rhombohedral SrMgS2O8 [R-3] | HISS | second-order elastic constant C33: 73.83 GPa | second-order elastic constant C44: 39.81 GPa | ν (Hill average): 0.232 | polycrystalline longitudinal elastic wave velocity vl: 5.537 km/s | isotropic aggregate VS: 3.269 km/s | elastic-constant Debye temperature TD: 474.0 K